DFT results

We ran r2SCAN on HSE06 geometries on Al on In's site next to Ga on In's site in bixbyite In2O3 (space group Ia-3) (charge +1, spin 1/2, on the In site with 6 O at a mean 2.18 Å and the In site with 6 O at a mean 2.19 Å, about C1 symmetry, nucleus: In with 6 O at 2.12 to 2.22 Å, 2.22 Å from the atom with the most spin) (remark: the isotropic part lacks core polarization) and found that its isotropic ¹¹⁵In hyperfine coupling a is -105 MHz and its axial ¹¹⁵In hyperfine coupling b (A∥ = a + 2b) is -3.02 MHz.
We ran PBEsol on HSE06 geometries on the Si–H complex (Si_In–H_i) in InP (charge +1, spin 1/2, about C3v symmetry, nucleus: In with 4 P at 2.54 to 2.59 Å, 6.86 Å from the atom with the most spin, mean of 3 alike) (remark: this charge is never the stable one; the isotropic part lacks core polarization) and found that its isotropic ¹¹⁵In hyperfine coupling a is 131 MHz and its axial ¹¹⁵In hyperfine coupling b (A∥ = a + 2b) is 7.39 MHz.
When the W–Zn complex (W_In–Zn_Ga) in monoclinic InGaZnO4 (space group No. 10) (Ga and Zn ordered in rows, charge 0, spin 1, on the In site with 6 O at a mean 2.19 Å, about Cs symmetry, nucleus: In with 6 O at 2.14 to 2.24 Å, 3.34 Å from the atom with the most spin, mean of 2 alike) is calculated with r2SCAN on HSE06 geometries (remark: sensitive to the k-mesh; the isotropic part lacks core polarization), the isotropic ¹¹⁵In hyperfine coupling a is 304 MHz and the axial ¹¹⁵In hyperfine coupling b (A∥ = a + 2b) is 2.47 MHz.
We ran DD-PBE0 on HSE06 geometries on the In–F complex (In_Ga–F_i) in GaN (charge 0, spin 1/2, about C1 symmetry, nucleus: In with 4 N at 2.12 to 2.14 Å, part of the defect, 3.44 Å from the atom with the most spin) (remark: this charge is never the stable one; the isotropic part lacks core polarization) and found that its isotropic ¹¹⁵In hyperfine coupling a is -1.27 MHz and its axial ¹¹⁵In hyperfine coupling b (A∥ = a + 2b) is 0.33 MHz.